N₂ adsorbed on a freestanding graphene sheet, coverage 0.77 per nm², intact
functional: RPBE-D3//r2SCAN+rVV10
energy of adsorption, negative when adsorption is favorable: -0.12 eV

gaseous AlMe2(OSiH3), name: dimethyl(siloxo)aluminium
functional: binary-encounter-Bethe (BEB) theory on Hartree-Fock orbitals with an ωB97M-V threshold
remark: not checked against measurements
⟨σ_ion v⟩ for Maxwellian electrons at kT_e = 2 eV: 2.4e-16 m³/s
⟨σ_ion v⟩ for Maxwellian electrons at kT_e = 3 eV: 2.3e-15 m³/s
⟨σ_ion v⟩ for Maxwellian electrons at kT_e = 5 eV: 1.7e-14 m³/s
⟨σ_ion v⟩ for Maxwellian electrons at kT_e = 10 eV: 9.4e-14 m³/s

Hf adatom on freestanding h-BN monolayer with one B vacancy and 3 O substituents on its rim
functional: r2SCAN+rVV10
remark: not checked against measurements
activation energy for penetration of the sheet from the site where it lands: 2.12 eV

fcc Cu Σ11 (113)[1-10] symmetric tilt GB with O at the boundary, 1.18 solute atoms per nm²
functional: RPBE
remark: the same calculation in r2SCAN missed its lab check
E_seg at the most stable site (reference: most stable site in bulk Cu, negative = bound): -0.58 eV

TiN(100) (bare) versus OH-terminated a-Al₂O₃ at 7.2 per nm², initial uptake of MoOCl4 after the inhibitor butanal (100 Pa; a full layer wherever it stays), precursor at 10 Pa
functional: transition-state theory on rev-vdW-DF2//r2SCAN+rVV10 (no better than guessing on published processes)
remark: this method missed its lab check on sticking probabilities; first steps on ideal surfaces, not a film's selectivity; one patch of a glass that a learned potential made; the limits are for a further step that takes 1 s or no time; the slab has a lower form; this approach missed its lab check on selectivity; uptake on Al2O3 is rough
lower bound of log10 of the TiN(100)-to-Al₂O₃ uptake-rate ratio at 250 °C: -16.5
lower bound of log10 of the TiN(100)-to-Al₂O₃ uptake-rate ratio at 400 °C: -17.0
lower bound of log10 of the TiN(100)-to-Al₂O₃ uptake-rate ratio at 550 °C: -17.3
upper bound of the log10 uptake-rate ratio of TiN(100) to Al₂O₃ at 250 °C: -3.4
upper bound of the log10 uptake-rate ratio of TiN(100) to Al₂O₃ at 400 °C: -3.9
upper bound of the log10 uptake-rate ratio of TiN(100) to Al₂O₃ at 550 °C: -4.1

amorphous In-Ga-Zn-O (In:Ga:Zn = 1:1:2), O atom (bonded to 1 In, 1 Ga and 2 Zn; 3.36 Å from the defect) at interstitial H (charge -1; as H on metal; nearest metals Zn at 1.7 Å, Ga at 1.7 Å, Zn at 2.9 Å, Zn at 3.0 Å and In at 3.3 Å)
functional: HSE06 on r2SCAN geometries
remark: such values missed their lab check; a learned potential made the glass; usually not the lowest form at this charge; includes a lasting rearrangement of the glass
¹⁷O quadrupolar coupling constant C_Q: 4.49 MHz

pristine tungsten (100) surface, one impact of a neutral 8 eV He atom, incident along the normal, on a line that passes 1.41 Å from W at the top and 1.74 Å from W at the top, slab at 0 K, depths below the host's highest atom, negative above it
functional: r2SCAN molecular dynamics
remark: one trajectory, not a mean
nearest-neighbor distance of the projectile at t = 0.7 fs: 3.52 angstrom
nearest-neighbor distance of the projectile at t = 4 fs: 2.93 angstrom
nearest-neighbor distance of the projectile at t = 7.3 fs: 2.38 angstrom
nearest-neighbor distance of the projectile at t = 10.8 fs: 1.90 angstrom
nearest-neighbor distance of the projectile at t = 14.6 fs: 1.56 angstrom
nearest-neighbor distance of the projectile at t = 19.7 fs: 1.68 angstrom

F-terminated Si(100)-(2×1) (one F per dimer atom), one impact of a neutral 35 eV Ar atom, incident along the normal, on a line that passes 1.31 Å from Si 2.5 Å below the top and 0.63 Å from Si 3.9 Å below the top, slab at 0 K, depths below the host's highest atom, negative above it
functional: r2SCAN molecular dynamics
remark: one trajectory, not a mean
E_kin of the slab at 570.8 fs: 5.60 eV

bare monoclinic-phase HfO₂ (001) substrate, C atom (bonded to 3 H and O) of intact adsorbed MeOH, coverage 0.95 per nm²
functional: HSE06 ΔSCF on r2SCAN+rVV10 geometries
remark: not checked against measurements; the surface is metastable, as it has a lower form; at best metastable, as a reacted form is lower
C 1s BE shift referenced to C with 3 H and one O as bonded neighbours in methanol vapour: 0.06 eV

halite-type ZnO with beryllium replacing 16.7% of the host cations, stress-free, one quasi-random Zn40Be8O48 cell
functional: r²SCAN
remark: the same calculation in r2SCAN+rVV10 missed its lab check
total energy difference with respect to the wurtzite phase: 295.4 meV per formula unit

gaseous AlFI, name: fluoroiodoaluminium
functional: PBE0-D3(BJ)//ωB97X-D3(BJ)
first adiabatic ionization energy: 7.87 eV

Σ75 52.2° asymmetric (3 -4 0)/(2 -11 10) GB in fcc Ir with segregated O, lowest arrangement found, 1.8 solute atoms per nm²
functional: r2SCAN + Landauer transport
remark: this method missed its lab check on pure metals' clean boundaries; the solute changed the boundary's structure
increase in resistance-area product over the clean boundary: 0.066 fΩ m²
specific resistance: 0.653 fΩ m²
mean electron reflection probability for incidence from the (3 -4 0) grain: 57.3 %
mean electron reflection probability for incidence from the (2 -11 10) grain: 56.6 %
specific Landauer conductance (per unit area): 0.8717 ×10¹⁵ S/m²

bimolecular gas-phase abstraction step H + Al(CH₃)₂Cl → Al(CH₃)₂ + HCl
functional: transition-state theory with Eckart tunneling on ωB97M-V//ωB97X-D3(BJ)
log10 of the reaction efficiency k/k_coll at 100 °C in the high-pressure limit: -13.9
log10 of the reaction efficiency k/k_coll at 200 °C in the high-pressure limit: -11.4
log10 of the reaction efficiency k/k_coll at 300 °C in the high-pressure limit: -9.8
log10 of the reaction efficiency k/k_coll at 400 °C in the high-pressure limit: -8.7

Ru(0001), with a quarter layer of O in hcp hollows (2×2), C atom (bonded to H, 2 C and Ru; one of 5 alike) of intact adsorbed (2,4-dimethylpentadienyl)(ethylcyclopentadienyl)ruthenium, coverage 0.99 per nm²
functional: r2SCAN on r2SCAN+rVV10 geometries
Q_Bader of C (ground state): -0.12 e
Bader atomic charge q(C) in the core-hole final state, hole charge counted: -1.20 e
Bader electron gain ΔN of the adsorbate in response to core ionization (overestimates the transferred charge): 0.61
full span of initial-state C 1s XPS shifts within the set of like atoms (highest − lowest): 0.29 eV

tetragonal polymorph of Hf₀.₅Zr₀.₅O₂ (P42/nmc) with titanium replacing 37.5% of the host cations, stress-free, one quasi-random Ti12Hf10Zr10O64 cell
functional: GGA-PBEsol
remark: not checked against measurements; the tetragonal cell is distorted, and is tetragonal only on average
mean electronic dielectric constant: 5.97

unsupported 8-cation-layer ZrO₂ (011) slab cleaved from the monoclinic P21/c phase, with 3 × (O replaced by NH) on each face per 38 Å² cell
functional: PBEsol on r2SCAN+rVV10 geometries
remark: not checked against measurements; sensitive to the arrangement of H
absolute value of the vacuum-level discontinuity across the film: 0.00 eV